First-principles data

[BSE on r2SCAN] triclinic CsP3O8 (P-1), element: P: Bethe-Salpeter exciton binding energy E_b of the first P 1s absorption peak = 2.5 eV, phosphorus K-edge XANES linear dichroic signal = 1.35 Mb